Task: estimate the PBEsol result for the jump of one solute Co atom into a neighboring Ru vacancy in Ru [P63/mmc] (2.64 Å jump with fractional vector 0.33, 0.67, 0.5) (remark: not checked against measurements).
Answer: migration barrier 1.83 eV

Task: estimate the RPBE result for the exchange of a solute Zr atom with a neighboring Cu vacancy in Cu [Fm-3m, no. 225] (2.53 Å hop along (0, 0.5, 0.5) in fractional coordinates) (remark: not checked against measurements; may depend on the cell's size).
Answer: migration barrier 0.13 eV